DFT results

formula & space group & system & theory & remark & result \\
\hline
hexagonal B$_{6}$N$_{5}$P & P-6m2 & - & GFN1-xTB (tight binding) & - & bulk modulus K 119 GPa \\
rhombohedral ScBi$_{2}$BO$_{6}$ & R3 & - & PET-OMat-S (machine-learned potential) & - & bulk modulus K 68 GPa \\
orthorhombic ordered W$_{0.6}$Mo$_{0.4}$N & Amm2 & - & PET-OMat-S (machine-learned potential) & - & min. optical phonon freq. at Γ (imag. as negative) 56.79 cm-1 \\
hexagonal SmY & P6$_{3}$/mmc & - & DFT (PBEsol) & not the ground state & heat of formation 0.0 eV per atom \\
orthorhombic MnIrCoNi$_{5}$ & Pmmm & - & DFT (PBE) & - & DOS near E$_{F}$ (about ±0.2 eV) 1.231 states/eV per atom; spin polarisation in the vicinity of the Fermi level -26.67 %; maximum local spin moment 3.179 Bohr magnetons \\
TiNiSi4 & P2/c & at 5 GPa & DFT (PBEsol) & - & largest Ti–ligand distance in the first coordination shell 2.635 angstrom; volumetric change -3.821 % \\
orthorhombic Y$_{2}$Ga$_{3}$N$_{5}$ & Immm & - & DFT-LDA & doubtful: it includes the strain energy of another functional's geometry & heat of formation -0.9 eV per atom \\
monoclinic ordered Hf$_{0.25}$Zr$_{0.75}$S$_{0.5}$Se$_{1.5}$ & Pm & under uniaxial strain of +1.5% in the [010] direction & SevenNet-0+D3(BJ) (machine-learned potential) & - & total energy per atom referenced to zero strain 1.344 meV atom⁻¹; uniaxial stress σ (positive in tension) 1.201 GPa \\
tetragonal ordered ZnS$_{0.5}$Se$_{0.5}$ & P-4m2 & biaxially strained by +1.5% in the (001) plane & Stillinger-Weber (force field) & - & cell volume per atom 22 Å^3/atom \\
w-boron nitride & P6$_{3}$mc & under uniaxial strain of -1.5% in the [0001] direction & DFT (r2SCAN) & - & electron effective mass m* 0.40 mₑ \\
orthorhombic ordered In$_{0.5}$Al$_{0.5}$ & Cmmm & - & DFT-LDA & - & DOS near E$_{F}$ (about ±0.2 eV) 0.445 states/eV per atom; ⟨v$_{F}$⟩ 14.80 10⁵ m/s \\
W2GeSiO8 & Imm2 & - & revTPSS & - & heat of formation -1.8 eV per atom \\
CuAu-ordered Ga$_{0.5}$Al$_{0.5}$As & - & - & CHGNet 0.3.0 (machine-learned potential) & - & G$_{VRH}$ 10.37 GPa; E$_{Hill}$ 29.16 GPa; C$_{11}$ 63.94 GPa; C$_{12}$ 47.08 GPa; C$_{13}$ 46.70 GPa; C$_{33}$ 59.29 GPa \\
trigonal CoAg & P3m1 & nonmagnetic calculation & rSCAN & - & DOS near E$_{F}$ (about ±0.2 eV) 1.679 states/eV per atom; ⟨v$_{F}$⟩ 1.837 10⁵ m/s \\
orthorhombic ordered Na$_{0.75}$Li$_{0.25}$Br$_{0.25}$Cl$_{0.75}$ & Imm2 & - & SevenNet-l3i5+D3(BJ) (machine-learned potential) & - & cell volume per atom 27 Å^3/atom \\
tetragonal PrFe$_{9}$As$_{4}$ & I4/mcm & - & DFT (PBE) & - & heat of formation -0.2 eV per atom \\